Ta2Nb2Cr3 (space group P3m1) / r2SCAN / V/N: 15 Å^3/atom
La2Cu4GeSbP2 (space group I212121) / PBEsol / V/N: 18 Å^3/atom
GeTe₃ (space group #123) / r2SCAN / V/N: 30 Å^3/atom
FrRbK₂Br₃Cl (space group #6) / MS1 / V/N: 41 Å^3/atom
Sr₅Au₄Ge (space group #123) / r2SCAN / V/N: 28 Å^3/atom
Hf3TiCr2Ir2 (space group I4mm) / PBEsol / V/N: 16 Å^3/atom
V₄Cr₃Ru (space group #47) / PBEsol / V/N: 12 Å^3/atom
ZrRhAg₂ (space group #139) / SevenNet-0 (machine-learned potential) / V/N: 17 Å^3/atom